Calculated properties

Q: What does transition-state theory on HSE06-D3(BJ)//r2SCAN+rVV10 give for the etch step (*Si)2(*SiCl)Si• + CF4(g) → (*Si)2(*SiCl)SiF + CF3(g) (the dangling bond taking F from CF4) on (2×1) Si(100) with one chlorine atom chemisorbed on each atom of the surface dimers (1.18 nm² surface cell) (remark: this method missed its lab check on barriers; semilocal DFT tends to lower or remove radicals' barriers)?
A: The log10(r/s⁻¹) for barrier crossing per vacant site from the gas at 1 Torr and 25 °C is -18.8, the log10(r/s⁻¹) for barrier crossing per vacant site from the gas at 1 Torr and 250 °C is -9.2, the log10(r/s⁻¹) for barrier crossing per vacant site from the gas at 1 Torr and 600 °C is -3.8 and the log base 10 of the per-second reaction rate constant of the adsorbed species at 25 °C is -10.5.